When Al₈Cu₆IrRu in Cmmm (uniaxial strain ∥ [100]: +1%, transverse dimensions constant) is calculated with PBE, the average nearest-neighbor distance is 2.589 Å, the minimum first-shell coordination distance d_min of Cu is 2.582 Å and the largest Cu–ligand distance in the first coordination shell is 3.112 Å.
We ran PBEsol on Nb₅P₆ in P6₃/mcm ((0001) plane strained biaxially by +1.5%, remaining dimensions unchanged) and found that its average nearest-neighbor distance is 2.503 Å, its minimum first-shell coordination distance d_min of Nb is 2.503 Å and its largest Nb–ligand distance in the first coordination shell is 2.581 Å.
We ran r2SCAN on Ir2Pt2GeSi3 in Pm (+3% uniaxial strain along [100], other dimensions held) and found that its average nearest-neighbor distance is 2.421 Å, its minimum first-shell coordination distance d_min of Ir is 2.394 Å and its largest Ir–ligand distance in the first coordination shell is 3.090 Å.
We ran PBE on GeAs2S2Te2 in I-4m2 (on the lattice of GeSb2S2Te2) and found that its average nearest-neighbor distance is 2.773 Å and its mean As-site bond distance (CN = 6) is 2.891 Å.